We ran DFT-PBEsol on a B-on-Sn substitution (B(Sn)) (site 2 of 3) in orthorhombic ordered Sn₀.₃Ge₀.₄Si₀.₃ (space group Imm2) (on 1 of 9 sublattice sites) and found that its density of states within about 0.4 eV of the Fermi level is 0.144 states/eV per atom.
When a neutral Se monovacancy (V(Se)) (site 3 of 3) in monoclinic S₄Se₃Zn₇ (space group Cm) (28-site supercell) is calculated with hybrid DFT (HSE06), the mean outward shift of the defect site's first shell of neighbours is -0.253 Å and the largest shift of a host atom is 0.632 Å.
When chalcopyrite AgAlS2 (space group I-42d) is calculated with DFT-PBEsol, the shear modulus (Hill average) is 21.15 GPa, the Young's modulus (Hill average) is 57.98 GPa, the elastic constant C11 is 95.47 GPa, the elastic constant C12 is 66.18 GPa, the elastic constant C13 is 65.08 GPa and the elastic constant C33 is 88.60 GPa.
When rhombohedral CuRh₄Sc₃ (space group R-3m) is calculated with DFT-PBEsol, the elastic constant C33 is 260.7 GPa, the elastic constant C44 is 47.34 GPa, the Poisson's ratio (Hill average) is 0.354, the longitudinal speed of sound in a polycrystal is 5.278 km/s, the transverse speed of sound in a polycrystal is 2.509 km/s and the elastic Debye temperature is 339.9 K.
We ran hybrid DFT (HSE06) on trigonal ordered Ga₀.₂₅Al₀.₇₅As₀.₅Sb₀.₅(11-20) surface (space group P3m1) (t_film = 6.3 Å) and found that its calculated band gap is 1.2 eV.
We ran OFR2 on tetragonal As₂CaLaPd₅ (space group P4/mmm) and found that its density of states within about 0.4 eV of the Fermi level is 0.334 states/eV per atom.
We ran DFT-PBEsol on rhombohedral In₂NTi₂(11-20) surface (space group R-3m) (t_film = 9.4 Å) and found that its work function is 3.7 eV.
We ran vdW-DF-C09 on trigonal C₂Ca₂Ni(010) surface (space group P-3m1) (t_film = 6.6 Å) and found that its density of states within about 0.2 eV of the Fermi level is 0.407 states/eV per atom.